formula & theory & remark & valence offset (film less substrate) [eV] & conduction offset (film less substrate) [eV] & measured \\
\hline
cubic PbTe (110) covered by cubic CdTe (110), coincidence cell 2 & r2SCAN+rVV10 with HSE06 band edges & - & -0.288 & 0.618 & the interface of PbTe with CdTe: valence band offset 0.135 eV (in size, (111) face, PbTe on CdTe(111)B, photoemission), conduction band offset 1.145 eV (in size, (111) face, PbTe on CdTe(111)B, photoemission) \\
trigonal BeF$_{2}$ (10-11) covered by cubic CdS (110) & r2SCAN+rVV10 with HSE06 band edges & - & 4.72 & -4.23 & - \\
hexagonal WSe$_{2}$ (0001) covered by hexagonal MoS$_{2}$ (0001) & r2SCAN+rVV10 with HSE06 band edges & - & -0.580 & -0.549 & the interface of WSe2 with MoS2: valence band offset 0.83 eV (in size, atomically thin van der Waals heterostructure, micro-beam XPS and STM/STS), conduction band offset 0.76 eV (WSe2's edge is the higher, stacked monolayer heterobilayer) \\
Fm-3m NaBr(110) on R-3m RbHoSe2(10-14), fit 3 & r2SCAN+rVV10 with HSE06 band edges & 4f levels left out & -2.06 & 0.717 & - \\
orthorhombic ZnSiN$_{2}$ (010) covered by wurtzite-derived Zn$_{2}$PN$_{3}$ (100) & r2SCAN+rVV10 with HSE06 band edges & - & -0.157 & -0.824 & - \\
TiO$_{2}$ (101) [I4$_{1}$/amd] covered by orthorhombic BaNb$_{2}$O$_{6}$ (010) & r2SCAN+rVV10 with HSE06 band edges & - & -0.342 & 0.407 & - \\
Fm-3m NaI(110) on Pnnm RuSb2(110) & r2SCAN+rVV10 with HSE06 band edges & - & -1.47 & 2.48 & - \\
tetragonal BaS$_{3}$ (101) covered by cubic SrF$_{2}$ (111) & r2SCAN+rVV10 with HSE06 band edges & - & -4.67 & 1.95 & - \\